Calculations on CuC2NH2Br [P-1] (-2.4% biaxial strain in the (010) plane) with rVV10 yield a minimum optical phonon frequency ω$_{min}$ at the Γ point (imaginary modes negative) of 37.93 cm^-1.